Computed values

[r²SCAN+rVV10] cerium-doped HfO₂ in the polar Pca2_1 phase, Ce on 12.5% of cation sites, (111) thin film, in-plane biaxial strain +2%, one Hf₂₈Ce₄O₆₄ quasirandom supercell, homogeneous ferroelectric switching with the path passing through the tetragonal polymorph: volume per cation site (at the transition state) = 34.65 Å³, theoretical band gap (at the transition state) = 2.5 eV